First-principles data

When the (110) surface plane of Co3Pd2 in I4/mmm, no. 139 (3.7 Å thick layer) is calculated with DFT (PBEsol), the surface formation energy is 2.22 J m⁻².
When K2NiO2 in I4/mmm, no. 139 (with -1% equibiaxial strain applied parallel to (001)) is calculated with DFT (r2SCAN), the calculated max. energy gap near EF is 1.550 eV and the calculated occupied-unoccupied gap is 1.550 eV.
We ran DFT (PBEsol) on a film with its surfaces parallel to the (100) planes of hafnium dioxide (ca. 7 Å thick) and found that its IP is 5.78 eV.
We ran DFT (PBEsol) on the (110) surface plane of NiCu in Pm-3m, no. 221 (11.8 Å thick layer) and found that its surface formation energy is 2.03 J m⁻².
We ran DFT-LDA on the (001) surface of Na4OBr2 in I4/mmm (14.5 Å film) and found that its surface formation energy is 0.22 J m⁻².
We ran DFT (PBE) on the (100) surface plane of NbNiAl2 in I-4m2, no. 119 (3.8 Å thick layer) (remark: doubtful) and found that its density of states N(E) averaged over approximately EF ± 0.2 eV is 0.627 states/eV per atom.
We ran DFT-LDA on a S atom occupying an As lattice site (site 4 of 5) in Al2B3As5 in Cm, no. 8 (sublattice concentration 1/15) and found that its substitution energy is 0.77 eV.
We ran DFT (PBE) on a neutral Cu interstitial in Li3VO4 in Pmn21 (32-atom cell) and found that its net spin magnetisation per cell is 1 Bohr magnetons and its largest local magnetic moment (spin contribution) is 0.346 Bohr magnetons.
When the (110) surface plane of B2 iron rhodium (12.8 Å thick layer) is calculated with PET-OMat-S (machine-learned potential), the surface formation energy is 1.92 J m⁻².
We ran DFT (PBE) on the (10-10) surface plane of HfTa2C3 in P-3m1, no. 164 (5.5 Å thick layer) and found that its density of states N(E) averaged over approximately EF ± 0.2 eV is 0.524 states/eV per atom.
When B substituting for C (site 2 of 2) in Nb4C3 in R-3m (1 in 12) is calculated with DFT (r2SCAN), the density of states N(E) averaged over approximately EF ± 0.4 eV is 0.371 states/eV per atom.
When ZrSnSi2SO7 in Cm, no. 8 is calculated with DFT-LDA, the mean atomic volume is 12.3 Å3/atom.
When the (110) surface plane of TiAu4 in I4/m, no. 87 (4.6 Å thick layer) is calculated with WC (remark: doubtful: it includes the strain energy of another functional's geometry), the surface formation energy is 1.37 J m⁻².
When a neutral vacancy on the Hf sublattice in Hf2Ge in I4/mcm, no. 140 (supercell size: 24 atoms, chemical potential limit: Hf-rich) is calculated with DFT (r2SCAN) (remark: doubtful: it includes the strain energy of another functional's geometry), the defect formation enthalpy ΔHf is 4.31 eV.
We ran DFT (PBEsol) on SiGe in Imm2, no. 44 (-1% biaxial strain in the (001) plane, {100} in the parent tetragonal cell) and found that its cell parameter a is 3.877 Å, its cell parameter along the b axis is 6.706 Å and its lattice parameter c is 6.871 Å.
When Ga4AsN3 in P-43m, no. 215 is calculated with PET-OMAD-S (machine-learned potential), the G_VRH is 67.50 GPa, the Young's modulus E in the Hill approximation is 173.1 GPa and the excess enthalpy over a mechanical mixture of F-43m GaAs and F-43m GaN is 272.4 meV atom⁻¹.
When a neutral vacancy on the Hf sublattice in Ti2HfCN2 in P-3m1, no. 164 (cell size N_atoms = 24) is calculated with AM05, the density of states N(E) averaged over approximately EF ± 0.4 eV is 0.220 states/eV per atom.
When a 2D sheet of W3Te4S2 is calculated with Stillinger-Weber (force field) (remark: doubtful: the cell and its end members may not have kept one structure), the alloy formation energy referenced to the corresponding WTe2 and WS2 sheets is 50.62 meV atom⁻¹.
We ran DFT (PBEsol) on the (11-20) surface plane of In2NAs in P3m1, no. 156 (7.7 Å thick layer) and found that its CBM depth below vacuum is 4.56 eV.
When GaSe (phase not stated) is measured, the electron affinity is 3.35 eV. We ran r²SCAN+D4 on a sheet of β-GaSe in P63/mmc (1 layer) and found that its CBM depth below vacuum is 3.58 eV.
When the (110) surface plane of zincblende boron monophosphide (6.4 Å thick layer) is calculated with DFT (PBE), the ⟨dNN⟩ is 1.916 Å, the vertical distance between the film's topmost and bottommost nuclei is 5.100 Å and the shortest nearest-neighbor distance is 1.893 Å.
We ran DFT (r2SCAN) on the (010) surface plane of CuInSeS in Cc, no. 9 (4.0 Å thick layer) and found that its CBM depth below vacuum is 3.82 eV.
When ZrO2 (phase not stated) is measured, the electron affinity is 2.5 eV. We ran DFT (PBEsol) on the (101) surface plane of tetragonal zirconium oxide (8.8 Å thick layer) and found that its CBM depth below vacuum is 3.17 eV.
We ran PBEsol+D3 on a sheet of InGaSe2 in P3m1 (1 layer) (remark: doubtful) and found that its IP is 5.87 eV.
We ran DFT (PBE) on a film with its surfaces parallel to the (100) planes of MnFeB2 (roughly 7 angstroms thick, using the ordered phase's crystallographic axes, outermost iron atoms replaced by ruthenium) and found that its density of states N(E) averaged over approximately EF ± 0.2 eV is 0.418 states/eV per atom, its spin polarization ratio near the Fermi energy is -54.61 % and its largest local magnetic moment (spin contribution) is 3.119 Bohr magnetons.
We ran LDA+SOC on Cs2PbSnBr3Cl3 in Cmmm, no. 65 (remark: doubtful: it includes the strain energy of another functional's geometry) and found that its excess enthalpy over a mechanical mixture of P4/mmm Cs2PbSnBr6 and P4/mmm Cs2PbSnCl6 is 2.633 meV atom⁻¹.
When LaGe2NbO8 in I-4m2, no. 119 is calculated with DFT (PBEsol), the low-frequency dielectric constant is 19.5.
When an As atom occupying a S lattice site (next to 3 Be and 1 Zn) in BeZnS2 in P3m1, no. 156 (doped at 1 in 18, biaxially strained by -3% in the (0001) plane) is calculated with WC (remark: doubtful: it includes the strain energy of another functional's geometry), the substitution energy is 3.13 eV.
When the (100) surface plane of PtNi3 in C2/m, no. 12 (4.2 Å thick layer) is calculated with DFT (PBE), the total magnetic moment per atom is 0.66 Bohr magnetons per atom.
When a neutral Ag interstitial in LiAg3 in P6_3/mmc, no. 194 (24-atom supercell at +3% equibiaxial strain parallel to (0001), Ag-rich growth conditions) is calculated with DFT (PBE) (remark: doubtful: it includes the strain energy of another functional's geometry), the defect formation enthalpy ΔHf is 1.97 eV.
We ran DFT (r2SCAN) on the (110) surface of Cs2SiF6 in Fm-3m (12.5 Å film) and found that its ⟨dNN⟩ is 2.003 Å, its vertical distance between the film's topmost and bottommost nuclei is 11.56 Å and its shortest nearest-neighbor distance is 1.679 Å.
We ran HSE06@PBE on the (11-20) surface plane of Al2GaP2As in P3m1, no. 156 (7.8 Å thick layer) and found that its calculated band-gap energy is 2.00 eV.